formula, case, method, remark, Bader charge of the Sn atom [e], total Bader charge of the ligands [e], outward displacement of the Sn atom [Å], length of the Sn atom's shortest bond to the surface [Å], number of the Sn atom's remaining bonds to the surface
SnF4(001), "top Sn atom (originally bonded to 6 F) carrying 3 Br (the surface has 3 F fewer), 1.65 nm^2 surface supercell", r2SCAN+rVV10, a state may be metastable, 2.31, -1.19, 0.83, 2.06, 2